Calculated properties

compound; system; theory; remark; ⁷¹Ga quadrupole coupling constant (C_Q) [MHz]; quadrupole asymmetry parameter η
amorphous form of InGaZnO₄; "Ga atom (with a share of the trapped electrons; neighbours O at 1.85, 1.88 and 1.90 Å; nearest metal In at 2.64 Å; 1.59 Å from the defect) at an O vacancy (charge 0; the missing O was bonded to 1 In, 1 Ga and 1 Zn; nearest metals In at 1.4 Å, Ga at 1.6 Å, Zn at 2.3 Å, Zn at 2.8 Å and Zn at 3.0 Å)"; r²SCAN; "such values missed their lab check; a learned potential made the glass; the sign means little, as η is near 1"; -14.9; 0.93